Computed values

Calculations on Ba2RuSnO6 [P4/mmm, No. 123] with SevenNet-l3i5 (machine-learned potential) yield an E_f of -1.93 eV atom⁻¹.
With r²SCAN+rVV10, we obtain for InGaPAs [Pmm2] (remark: doubtful: it includes the strain energy of another functional's geometry) an E_f of -0.37 eV atom⁻¹.
With DFT (PBEsol), we obtain for TiSi4C5 [R3m, No. 160] an E_f of -0.19 eV atom⁻¹.
With r²SCAN+rVV10, we obtain for PbSnI4 [R-3m, No. 166] an E_f of -0.90 eV atom⁻¹.
With DFT (PBEsol), we obtain for Hf2SnGeO8 [P2/m, No. 10] an E_f of -2.67 eV atom⁻¹.
Calculations on B2NP [R3m, No. 160] with RPBE (remark: doubtful: it includes the strain energy of another functional's geometry) yield an E_f of -0.14 eV atom⁻¹.
Calculations on ReAu2Cl6 [R-3, No. 148] with DFT-LDA (remark: not the ground state; doubtful) yield an E_f of -0.61 eV atom⁻¹.
Calculations on Ga2SiO5 [Pnnm, No. 58] with SevenNet-l3i5+D3(BJ) (machine-learned potential) yield an E_f of -2.23 eV atom⁻¹.
With PET-OMAD-S (machine-learned potential), we obtain for Zr2Sn3Al3 [P-4m2, No. 115] an E_f of -0.27 eV atom⁻¹.
With DFT (PBEsol), we obtain for TaNb3Co8 [R3m, No. 160] (remark: doubtful: it includes the strain energy of another functional's geometry) an E_f of -0.21 eV atom⁻¹.
Calculations on Hf2Si3C5 [P3m1, No. 156] with DFT (PBEsol) yield an E_f of -0.11 eV atom⁻¹.
With DFT (PBE), we obtain for copper aluminum ditelluride (CuAlTe2) [R-3m, No. 166] an E_f of -0.15 eV atom⁻¹.
Calculations on tetragonal rutile vanadium dioxide (in the ferromagnetic phase) with DFT (PBEsol) yield an E_f of -2.47 eV atom⁻¹. In experiments on VO2 (tetragonal, P42/mnm), the formation enthalpy is -713 kJ/mol.
Calculations on TiNbCu6 [Pmm2, No. 25] with AM05 yield an E_f of -0.02 eV atom⁻¹.
With PBE+D3(BJ), we obtain for SnZn3O4 [C2/m] (remark: doubtful: it includes the strain energy of another functional's geometry) an E_f of -1.16 eV atom⁻¹.
With DFT (PBE), we obtain for Ho3Ni4Bi8 [Pbam, No. 55] an E_f of -0.33 eV atom⁻¹.